* Pd5Sn [Cmmm], neutral Pd vacancy (site 1 of 3), 36-atom cell: r2SCAN D(E) averaged from about 0.4 eV below to about 0.4 eV above EF 0.649 states/eV per atom
* (11-20)-oriented ZrTiAs2 surface [P-3m1], d_slab = 5.5 Å: SG4 D(E) averaged from about 0.2 eV below to about 0.2 eV above EF 0.584 states/eV per atom
* Ti3B3N [Cmcm], (001) surface, 7.5 Å film: HSE06 electron work function 3.81 eV
* MgF2, (110) surface slab, t ≈ 10 Å, outermost F atoms replaced with Br: rVV10 calculated Eg^dir 0.798 eV
* TlFeBr3 [Pnma], (001) surface, 22.6 Å film: optPBE-vdW calculated E_gap 0.26 eV
* BiSbAs2 [Pm], neutral As vacancy (next to 2 Bi and 4 Sb), 32-atom cell: HSE06 D(E) averaged from about 0.4 eV below to about 0.4 eV above EF 0.172 states/eV per atom
* WIr3 [Pm-3m], (111) surface, 8.9 Å film: r2SCAN surface energy γ 2.46 J m-2
* (101)-oriented BaMg3La2 surface [P4/mmm], d_slab = 11.4 Å: BLYP electron work function 1.53 eV